Simulation summary

| formula | space group | system | method | result | experimental value |
|---|---|---|---|---|---|
| platinum diselenide | - | 2D sheet, fixed ZrSe₂ cell | HSEsol | ionization potential 6.34 eV | - |
| ZnSe | Fm-3m | - | DFT-PBEsol | theoretical band gap 0.00 eV | ZnSe (F-43m): band gap 2.58 eV (298 K, direct) |